compound, symmetry, system, theory, result
Mn₂TiS₆, "P-3m1, #164", "neutral sulfur vacancy (site 2 of 3), 36-atom host supercell, chemical potentials taken from the elemental phases", r²SCAN+rVV10, defect formation enthalpy ΔHf 1.62 eV
ZnFe₄Ta, "F-43m, #216", "tantalum-site zirconium, substitution level 1/4", DFT-r2SCAN, substitution energy E_sub -0.28 eV
Al₃Ca₂Se₆, "C2/m, #12", -, DFT (LDA), formation energy -1.17 eV atom⁻¹
YSi₃, "I4/mmm, #139", "yttrium-site titanium (site 2 of 2), with 12.5% titanium", mBEEF, average DOS within approximately ±0.4 eV of the Fermi level 0.383 states/eV per atom